Calculated properties

MS1 predicts that HfTiMoCu (space group F-43m) has a density of states N(E) averaged over approximately E_F ± 0.2 eV of 0.730 states/eV per atom and a mean carrier speed at the Fermi energy of 3.841 10⁵ m/s.
LAK gives La2Y2Pt2O (space group I4/mmm) (remark: doubtful: the average over energy may be far from the value at the Fermi level itself, and can even change the other way) a density of states N(E) averaged over approximately E_F ± 0.2 eV of 0.688 states/eV per atom.
r²SCAN+SOC gives orthorhombic NbPt (space group Amm2) ([001] axis strained uniaxially by +0.5%) a density of states N(E) averaged over approximately E_F ± 0.2 eV of 0.879 states/eV per atom.
r²SCAN predicts that orthorhombic TaWGe₂Si₂ (space group Cmmm) has a density of states N(E) averaged over approximately E_F ± 0.2 eV of 0.231 states/eV per atom, a direction-averaged ω_p of 4.456 eV and an orientation-averaged ρλ product of 17.99 10⁻¹⁶ Ω m².
GGA-PBEsol gives orthorhombic V₅Ni (space group Cmmm) (at a pressure of 4.5 GPa) a density of states N(E) averaged over approximately E_F ± 0.2 eV of 1.179 states/eV per atom.
vdW-DF-cx gives hexagonal TaRuAl (space group P-62m) a density of states N(E) averaged over approximately E_F ± 0.2 eV of 0.514 states/eV per atom.
r²SCAN-L gives tetragonal Au₂Ag₃ (space group I4/mmm) (at a pressure of 3 GPa) a density of states N(E) averaged over approximately E_F ± 0.2 eV of 0.258 states/eV per atom.
r²SCAN predicts that Gd2BiO2 (space group I4/mmm) (-1% biaxial strain in the (001) plane) has a density of states N(E) averaged over approximately E_F ± 0.2 eV of 0.124 states/eV per atom, a spin polarisation in the vicinity of the Fermi level of -3.30 %, a largest single-site spin moment (m_max) of 6.910 μB, a strain energy of 2.377 meV per atom and a mean in-plane stress σ_∥ (positive = tensile) of -1.862 GPa.
HSE gives orthorhombic VRh (space group Cmmm) ([001] axis strained uniaxially by -0.8%) a density of states N(E) averaged over approximately E_F ± 0.2 eV of 0.243 states/eV per atom, a mean carrier speed at the Fermi energy of 4.833 10⁵ m/s, a strain energy of 0.942 meV per atom and a uniaxial stress σ (positive in tension) of -2.554 GPa.
GGA-PBEsol predicts that hexagonal Ga₂N (space group P6₃mc) has a density of states N(E) averaged over approximately E_F ± 0.2 eV of 0.153 states/eV per atom.
SOGGA11 gives tetragonal CaMgPtGe₂ (space group I-4m2) a density of states N(E) averaged over approximately E_F ± 0.2 eV of 0.322 states/eV per atom.
AM05 predicts that cubic ZrRuFePb (space group F-43m) (constrained to the ZrRuFeSn lattice) has a density of states N(E) averaged over approximately E_F ± 0.2 eV of 0.235 states/eV per atom, a mean carrier speed at the Fermi energy of 2.323 10⁵ m/s and a largest single-site spin moment (m_max) of 0.000 μB.
optB86b-vdW gives monoclinic Nb₆Mo (space group C2/m) a density of states N(E) averaged over approximately E_F ± 0.2 eV of 1.244 states/eV per atom.
AM05+SOC gives LaPt4Zn (space group P-6m2) a density of states N(E) averaged over approximately E_F ± 0.2 eV of 0.686 states/eV per atom.
r²SCAN predicts that orthorhombic WRu (space group Pmma) has a density of states N(E) averaged over approximately E_F ± 0.2 eV of 1.004 states/eV per atom and a mean carrier speed at the Fermi energy of 3.880 10⁵ m/s.
r²SCAN+SOC predicts that cubic Cu₇Ge (space group Fm-3m) (remark: doubtful: the k-mesh, or the interpolation on it, may be too coarse) has a density of states N(E) averaged over approximately E_F ± 0.2 eV of 0.255 states/eV per atom.
r²SCAN gives hexagonal Ag₄Pt₂GaGe (space group P-6m2) (constrained to the Mg₄Pt₂GaGe lattice) a density of states N(E) averaged over approximately E_F ± 0.2 eV of 0.400 states/eV per atom.
vdW-DF3-opt1 predicts that TiMo2 (space group Fd-3m) has a density of states N(E) averaged over approximately E_F ± 0.2 eV of 0.592 states/eV per atom.
GGA-PBEsol predicts that tetragonal BaEu₄Ca (space group P4/mmm) has a density of states N(E) averaged over approximately E_F ± 0.2 eV of 1.739 states/eV per atom, a spin polarisation in the vicinity of the Fermi level of 39.94 %, an isotropic shear modulus μ (Hill approximation) of 8.89 GPa, a VRH Young's modulus of 22.15 GPa, an elastic tensor component C11 of 29.37 GPa and an elastic tensor component C12 of 0.09 GPa.
rVV10 predicts that Co3Si (space group P63/mmc) (+1.2% uniaxial strain along [0001]) has a density of states N(E) averaged over approximately E_F ± 0.2 eV of 1.172 states/eV per atom, a strain energy of 1.775 meV per atom and a uniaxial stress σ (positive in tension) of 4.748 GPa.
BEEF-vdW gives cubic ScIrFeGa (space group F-43m) a density of states N(E) averaged over approximately E_F ± 0.2 eV of 1.190 states/eV per atom, a mean carrier speed at the Fermi energy of 1.669 10⁵ m/s, a spin polarisation in the vicinity of the Fermi level of -83.59 %, an isotropic shear modulus μ (Hill approximation) of 63.17 GPa, a VRH Young's modulus of 167.1 GPa and an elastic tensor component C11 of 215.0 GPa.
WC+SOC gives tetragonal SrMg₂Lu (space group P4/mmm) a density of states N(E) averaged over approximately E_F ± 0.2 eV of 1.077 states/eV per atom.
GGA-PBEsol gives C15b Laves phase MgCu₄Sn (+2% (001) biaxial strain, out-of-plane dimension fixed) a density of states N(E) averaged over approximately E_F ± 0.2 eV of 0.158 states/eV per atom, a strain energy of 8.897 meV per atom and a mean in-plane stress σ_∥ (positive = tensile) of 4.795 GPa.
BLYP predicts that tetragonal TaIr₂Cu (space group I4/mmm) (-1.6% isotropic strain within the (001) plane) has a density of states N(E) averaged over approximately E_F ± 0.2 eV of 0.571 states/eV per atom, a mean carrier speed at the Fermi energy of 5.201 10⁵ m/s, a strain energy of 4.853 meV per atom and a mean in-plane stress σ_∥ (positive = tensile) of -3.151 GPa.
GGA-PBEsol predicts that monoclinic platinum silicide (PtSi) (space group C2/m) has a density of states N(E) averaged over approximately E_F ± 0.2 eV of 0.297 states/eV per atom, a mean carrier speed at the Fermi energy of 10.70 10⁵ m/s, an isotropic shear modulus μ (Hill approximation) of 27.29 GPa, a VRH Young's modulus of 77.96 GPa, a Poisson's ratio (Voigt–Reuss–Hill average) of 0.428 and a polycrystalline longitudinal sound velocity of 4.328 km s⁻¹.
revTPSS gives BaLaPt2Bi2 (space group P-3m1) (on the lattice of BaLaNi2Bi2) a density of states N(E) averaged over approximately E_F ± 0.2 eV of 0.395 states/eV per atom.
r²SCAN gives orthorhombic Ti₃Au (space group Cmcm) a density of states N(E) averaged over approximately E_F ± 0.2 eV of 0.884 states/eV per atom.
LAK gives rhombohedral LaYSnSe (space group R3m) a density of states N(E) averaged over approximately E_F ± 0.2 eV of 0.297 states/eV per atom and a mean carrier speed at the Fermi energy of 4.320 10⁵ m/s.
WC predicts that trigonal ScZn₂ (space group P-3m1) has a density of states N(E) averaged over approximately E_F ± 0.2 eV of 0.569 states/eV per atom.
DFT-LDA gives rhombohedral Ti₂CoAl₃ (space group R-3m) (at a pressure of 2 GPa) a density of states N(E) averaged over approximately E_F ± 0.2 eV of 1.052 states/eV per atom.
r²SCAN+D3(BJ) gives trigonal TaSnSSe₃ (space group P3m1) (+1.5% shear, axes [11-20] and [1-100]) a density of states N(E) averaged over approximately E_F ± 0.2 eV of 0.362 states/eV per atom, a strain energy of 0.831 meV per atom and a shearing stress (τ) of 0.751 GPa.
WC gives tetragonal SrPdCuGe₂ (space group I-4m2) a density of states N(E) averaged over approximately E_F ± 0.2 eV of 0.483 states/eV per atom.